Computed values

Calculations on a 2D sheet of BiScTe3 (R3m, #160) (1 layer) with HSE06+D3 yield an energy of cleavage of 0.26 J m⁻².